Computed values

As4 Ba1 Mg5 (P-3m1), Li atom occupying a Mg lattice site, site 1b at 0 0 0.5; DFT-HSE06; transition level ε(−/0) measured from the VBM: 0.01 eV; transition level ε(−/0) measured down from the CBM: 1.37 eV